Computed values

PBEsol gives LiMoTa₂ (space group P4/mmm) a second-order elastic constant C13 of 85.91 GPa, a second-order elastic constant C33 of 225.7 GPa, a second-order elastic constant C44 of 51.10 GPa, a Drude plasma energy ħω_p averaged over directions of 5.546 eV, an ab-plane unscreened plasma frequency of 5.676 eV and a c-axis Drude plasma frequency of 5.277 eV.